Within DFT (PBEsol), anhydrite II (calcium sulfate) (-4.5% biaxial strain parallel to (010), zero out-of-plane strain) is found to have a strain-induced change in total energy of 32.55 meV atom⁻¹ and a mean in-plane normal stress in the tension-positive convention of -9.748 GPa.